Computed values

When Al2CaO6Zr (R32, no. 155) is calculated with DFT-PBE, the hole effective mass (harmonic mean over directions) is 0.992 mₑ. When zinc-blende AlP (F-43m, no. 216) is calculated with WC, the hole effective mass (harmonic mean over directions) is 0.339 mₑ. When F3O4PSn3 (R3, no. 146) is calculated with DFT-PBE (remark: doubtful), the hole effective mass (harmonic mean over directions) is 3.933 mₑ. We ran DFT-PBE on Cl6Na2Sn (Fm-3m, no. 225) (remark: doubtful) and found that its hole effective mass (harmonic mean over directions) is 1.494 mₑ. When Cd2MgS3 (P3m1, no. 156) is calculated with WC, the hole effective mass (harmonic mean over directions) is 0.387 mₑ. When β-Zn2V2O7 (C2/m) (-3.6% uniaxial strain along [100], other dimensions held) is calculated with rSCAN, the hole effective mass (harmonic mean over directions) is 2.546 mₑ. When CsTlHfF6 (P3m1) is calculated with DFT-r2SCAN, the hole effective mass (harmonic mean over directions) is 2.885 mₑ. We ran DFT (LDA) on ordered K0.5Na0.5Br (P-3m1, no. 164) (lattice parameters set to KAgBr2 values) and found that its hole effective mass (harmonic mean over directions) is 1.023 mₑ. We ran WC on In3AlP4 (P-43m) and found that its hole effective mass (harmonic mean over directions) is 0.221 mₑ. We ran DFT-PBEsol on LaBiAl2O6 (R32) (+3.38% shear strain between [1-100] and [0001]) (remark: doubtful: the cells may differ in a second way, such as a distortion that only some of them made, so their differences needn't come from the stated change) and found that its hole effective mass (harmonic mean over directions) is 1.429 mₑ, its strain energy is 2.412 meV per atom and its shear stress component is 3.006 GPa. We ran LAK on Hf3O9Pb2Sn (P4/mmm, no. 123) and found that its hole effective mass (harmonic mean over directions) is 0.553 mₑ. We ran DFT-PBEsol on MgO3Ti (I4/mcm, no. 140) (remark: doubtful) and found that its hole effective mass (harmonic mean over directions) is 0.597 mₑ.